CaMg$_{3}$H$_{4}$N$_{4}$ (space group P2, no. 3) by GGA-PBEsol (remark: doubtful: the cell and its end members may not have kept one structure) -> ΔH$_{mix}$ relative to MgHN (Ama2) and CaHN (Ama2) 50.67 meV per atom
CaMgH$_{2}$N$_{2}$ (space group Pnnm, no. 58) by PET-OMat-S (machine-learned potential) (remark: doubtful: the cell and its end members may not have kept one structure) -> ΔH$_{mix}$ relative to MgHN (Ama2) and CaHN (Ama2) 88.86 meV per atom